First-principles data

| crystal | symmetry | case | method | remark | result |
|---|---|---|---|---|---|
| Co3Sn2 | Pnma | (100) surface, ending in Sn over Co | DFT-r2SCAN | - | isotropic part of the surface stress tensor (positive for tension) 2.3 N/m |
| SiS2 (silicon(IV) sulfide) | P21/c | (001) facet, top layer 2 S, then S | r2SCAN+rVV10 | - | shift of the outer S atoms toward the vacuum, relative to the slab midplane 0.08 Å |
| Cu3Al | Pmmn | dilute Ca solute | DFT-r2SCAN | it replaces Al | solution energy at the solubility limit 1.72 eV; relaxation volume ΔV_rel 12.8 Å³ per solute atom |
| MoSeS (molybdenum sulfoselenide) | P-6m2 | neutral vacant S site, sulfur chemical potential at its upper limit | r2SCAN+rVV10 | - | E_form 3.4 eV |
| cubic diamond (carbon) | - | N interstitial, at the chemical potential limit most favorable to the defect | r2SCAN with HSE06 band edges | - | formation energy with the Fermi level at midgap 10.83 eV |
| PbZr0.25Hf0.75O3 | Pbam | random alloy | DFT-HSE06 | - | computed Eg (with SOC) 3.52 eV; computed band-gap bowing 0.01 eV |
| Pt4Ni (110) | I4/m | top layer Ni, then Pt and, on the other side, top layer Pt, then Pt and Pt | DFT-r2SCAN | - | avg. surface energy γs 2.10 J/m²; average isotropic surface stress (positive = tensile) 2.5 N/m |
| ordered LaNiSb0.5As0.5 (0001) | P-6m2 | top layer a half-occupied layer of La, then NiSb | DFT-r2SCAN | - | work function Φ 1.8 eV |
| SrAlF5 (strontium pentafluoroaluminate) | P21/c | Be at the Al position, crystallographic site 4e, x/a = 0.3, y/b = 0.21, z/c = 0.66 | r2SCAN with HSE06 band edges | - | emission FWHM at 300 K for electron capture in charge state 0 0.80 eV |
| zinc-blende InP | F-43m | Zn on In's site next to a vacancy of In | DFT-r2SCAN | Zn_In–v_In can rearrange into a lower defect | metastable (−1/−2) level relative to the valence band maximum 0.67 eV; metastable (−2/−3) level relative to the valence band maximum 0.69 eV |
| orthorhombic molybdic oxide | - | S at the O position, direct coordinates 0.23 0.25 0.03, Wyckoff symbol 4c | DFT-HSE06 | further charges may be stable | (+4/+3) level relative to the valence band maximum 1.81 eV; (+4/+3) level's depth below the conduction band minimum 1.73 eV; (+3/0) level relative to the valence band maximum 2.25 eV; (+3/0) level's depth below the conduction band minimum 1.30 eV |
| Heusler Ni2NbGa | Fm-3m | (110) surface, ending in Ni2NbGa over Ni2NbGa | DFT-r2SCAN | - | isotropic part of the surface stress tensor (positive for tension) 3.1 N/m |
| Ti0.25Zr0.75Si2 | Cmcm | random alloy | DFT-r2SCAN | - | atomic volume 16 Å^3/atom |
| zinc-blende GaAs | F-43m | N on As's site next to a vacancy of Ga | DFT-r2SCAN | - | (−1/−2) level relative to the valence band maximum 0.27 eV; (−2/−3) level relative to the valence band maximum 0.51 eV |
| CuCdVO4 | Cmcm | (100) surface, ending in O over CuCdVO2, from the bulk band edges | DFT-HSE06 | - | CBM depth below vacuum 3.4 eV |
| beta-nickel diphosphate (010) | - | top layer Ni, then 2 O | r2SCAN+U | - | sphere-integrated magnetic moment of the topmost nickel atoms 1.64 μB |